Within RPBE, a threefold-coordinated Si atom (O_3≡Si•) near the interface of SiO$_2$ on Si(001) (model 3) (3.6 Å into the amorphous SiO2 from interface 2, total charge 0, reaction: Si-H + NH3 → Si-NH2 + H2) (remark: one path at one site in one model; the products have a lower arrangement; not checked against measurements) is found to have a final-state energy minus the summed energies of the separate neutral passivated site and gas-phase NH$_3$ molecule of 0.36 eV.